amorphous In-Ga-Zn oxide (In:Ga:Zn = 4:2:3), O atom (bonded to 3 In and 1 Ga; 2.50 Å from the defect) at an O vacancy holding two H (charge 0; as two H on metals; the missing O was bonded to 3 In; nearest metals In at 2.0 Å, In at 2.2 Å, In at 2.3 Å, Ga at 3.0 Å and Zn at 3.1 Å)
functional: DFT (r2SCAN)
remark: not checked against measurements; a learned potential made the glass; with the core hole its sign may differ
O 1s binding energy shift in the initial-state approximation, relative to the O mean in the pristine film: 0.19 eV
initial-state contribution to the O 1s binding energy shift, referenced to the same atom with no defect present: -0.17 eV

a-InGaZnO4 (low density, 4.75 g/cc), O atom (bonded to 3 In and 1 Ga; 2.99 Å from the defect) at interstitial H (charge +1; as a hydroxyl; nearest metals Zn at 2.5 Å, In at 2.6 Å, Zn at 2.6 Å, In at 2.8 Å and In at 3.0 Å)
functional: DFT (r2SCAN)
remark: not checked against measurements; a learned potential made the glass; without the cell's charged background, about 0.2 eV higher per unit of positive charge; with the core hole its sign may differ
O 1s binding energy shift in the initial-state approximation, relative to the O mean in the pristine film: -0.17 eV
initial-state contribution to the O 1s binding energy shift, referenced to the same atom with no defect present: 0.13 eV

amorphous oxide with a metal composition of In:Ga:Zn = 2:1:2, O atom (bonded to 2 In and 2 Zn; 3.17 Å from the defect) at an O vacancy (charge 0; the missing O was bonded to 1 In, 1 Ga and 1 Zn; nearest metals Ga at 1.5 Å, Zn at 1.6 Å, In at 2.2 Å, Zn at 3.3 Å and Zn at 3.4 Å)
functional: DFT (r2SCAN)
remark: not checked against measurements; a learned potential made the glass; with the core hole its sign may differ
O 1s binding energy shift in the initial-state approximation, relative to the O mean in the pristine film: 0.19 eV
initial-state contribution to the O 1s binding energy shift, referenced to the same atom with no defect present: -0.14 eV

amorphous In-Ga-Zn oxide (In:Ga:Zn = 2:1:1), O atom (bonded to 3 In and 1 Zn; 2.87 Å from the defect) at interstitial H (charge -1; as a hydroxyl; nearest metals In at 2.6 Å, In at 2.6 Å, Ga at 2.6 Å, In at 3.0 Å and In at 3.1 Å)
functional: DFT (r2SCAN)
remark: not checked against measurements; a learned potential made the glass; it may ionize in a larger cell; metals trap two of the electrons, and in HSE06 such forms are almost never as stable as charge +1; includes a lasting rearrangement of the glass; without the cell's charged background, about 0.2 eV higher per unit of positive charge; with the core hole its sign may differ
O 1s binding energy shift in the initial-state approximation, relative to the O mean in the pristine film: 0.21 eV
initial-state contribution to the O 1s binding energy shift, referenced to the same atom with no defect present: -0.06 eV

amorphous In-Zn mixed oxide with a molar In-to-Zn ratio of 1:1, O atom (bonded to 3 In and 1 Zn; to 2 In and 1 Zn without the defect; 2.98 Å from the defect) at interstitial H (charge -1; as a hydroxyl; nearest metals In at 2.7 Å, In at 2.7 Å, In at 2.9 Å, In at 3.1 Å and Zn at 3.1 Å)
functional: DFT (r2SCAN)
remark: not checked against measurements; a learned potential made the glass; it may ionize in a larger cell; metals trap two of the electrons, and in HSE06 such forms are almost never as stable as charge +1; includes a lasting rearrangement of the glass; without the cell's charged background, about 0.2 eV higher per unit of positive charge; with the core hole its sign may differ
O 1s binding energy shift in the initial-state approximation, relative to the O mean in the pristine film: -0.02 eV
initial-state contribution to the O 1s binding energy shift, referenced to the same atom with no defect present: -0.09 eV

amorphous In-Ga-Zn oxide (In:Ga:Zn = 1:3:2), O atom (bonded to 1 In and 3 Zn; 2.99 Å from the defect) at an O vacancy (charge 0; the missing O was bonded to 1 In, 1 Ga and 1 Zn; nearest metals Ga at 1.4 Å, Zn at 1.6 Å, In at 2.4 Å, Ga at 3.1 Å and In at 3.4 Å)
functional: DFT (r2SCAN)
remark: not checked against measurements; a learned potential made the glass; with the core hole its sign may differ
O 1s binding energy shift in the initial-state approximation, relative to the O mean in the pristine film: -0.15 eV
initial-state contribution to the O 1s binding energy shift, referenced to the same atom with no defect present: 0.11 eV

a-In2O3, O atom (bonded to 4 In; 3.80 Å from the defect) at interstitial H (charge +1; as a hydroxyl; nearest metals In at 2.6 Å, In at 2.8 Å, In at 2.9 Å, In at 3.2 Å and In at 3.3 Å)
functional: DFT (r2SCAN)
remark: not checked against measurements; a learned potential made the glass; without the cell's charged background, about 0.2 eV higher per unit of positive charge; with the core hole its sign may differ
O 1s binding energy shift in the initial-state approximation, relative to the O mean in the pristine film: 0.21 eV
initial-state contribution to the O 1s binding energy shift, referenced to the same atom with no defect present: -0.02 eV

amorphous oxide with a metal composition of In:Ga:Zn = 5:1:6, O atom (of a hydroxyl; neighbours Ga at 2.05 Å (which has 5 O), Zn at 2.12 Å (5 O), In at 2.22 Å (5 O); H at 0.984 Å; 0.98 Å from the defect) at interstitial H (charge +1; as a hydroxyl; nearest metals Zn at 2.6 Å, Ga at 2.7 Å, Zn at 2.8 Å, Zn at 2.8 Å and In at 2.9 Å)
functional: DFT (r2SCAN)
remark: not checked against measurements; a learned potential made the glass; without the cell's charged background, about 0.2 eV higher per unit of positive charge; with the core hole its sign may differ
O 1s binding energy shift in the initial-state approximation, relative to the O mean in the pristine film: 1.29 eV
initial-state contribution to the O 1s binding energy shift, referenced to the same atom with no defect present: 1.63 eV

amorphous In-Zn mixed oxide with a molar In-to-Zn ratio of 1:3, O atom (bonded to 1 In and 3 Zn; 3.87 Å from the defect) at an O vacancy holding one H (charge +1; as H on metal; the missing O was bonded to 3 In and 1 Zn; nearest metals Zn at 2.0 Å, In at 2.1 Å, In at 2.2 Å, In at 2.7 Å and Zn at 2.8 Å)
functional: DFT (r2SCAN)
remark: not checked against measurements; a learned potential made the glass; without the cell's charged background, about 0.2 eV higher per unit of positive charge; with the core hole its sign may differ
O 1s binding energy shift in the initial-state approximation, relative to the O mean in the pristine film: 0.42 eV
initial-state contribution to the O 1s binding energy shift, referenced to the same atom with no defect present: 0.00 eV

amorphous Ga-Zn oxide (Ga:Zn = 5:1), O atom (bonded to 2 Ga and 1 Zn; to 2 Ga and 2 Zn without the defect; 3.72 Å from the defect) at interstitial H (charge +1; as a hydroxyl; nearest metals Ga at 2.3 Å, Ga at 2.4 Å, Zn at 2.4 Å, Ga at 2.7 Å and Ga at 2.8 Å)
functional: DFT (r2SCAN)
remark: not checked against measurements; a learned potential made the glass; without the cell's charged background, about 0.2 eV higher per unit of positive charge; with the core hole its sign may differ
O 1s binding energy shift in the initial-state approximation, relative to the O mean in the pristine film: -0.02 eV
initial-state contribution to the O 1s binding energy shift, referenced to the same atom with no defect present: -0.50 eV